When an O atom (bonded to 1 In, 1 Ga and 1 Zn; 2.55 Å from the defect) at an O vacancy holding two H (charge 0; as two H on metals; the missing O was bonded to 2 In and 2 Zn; nearest metals In at 2.0 Å, Zn at 2.2 Å, In at 2.3 Å, Zn at 2.5 Å and Zn at 3.5 Å) in amorphous InGaZnO4 of low density (5.53 g/cm³) is calculated with r²SCAN (remark: not checked against measurements; a learned potential made the glass; with the core hole its sign may differ), the initial-state O 1s binding-energy shift (relative to its element's mean in the defect-free film) is 0.00 eV and the initial-state O 1s binding-energy shift (relative to the same atom without the defect) is -0.12 eV.

We ran r²SCAN on an O atom (bonded to 3 In; 3.66 Å from the defect) at an O vacancy holding one H (charge -1; as H on metal; the missing O was bonded to 1 In, 1 Ga and 1 Zn; nearest metals Zn at 1.8 Å, In at 1.8 Å, In at 2.8 Å, In at 2.9 Å and Ga at 3.1 Å) in In-Ga-Zn oxide (amorphous, 4:2:3 metal atomic ratio) (remark: not checked against measurements; a learned potential made the glass; metals trap two of the electrons, and in HSE06 such forms are almost never as stable as charge +1; without the cell's charged background, about 0.2 eV higher per unit of positive charge; with the core hole its sign may differ) and found that its initial-state O 1s binding-energy shift (relative to its element's mean in the defect-free film) is -0.64 eV and its initial-state O 1s binding-energy shift (relative to the same atom without the defect) is -0.27 eV.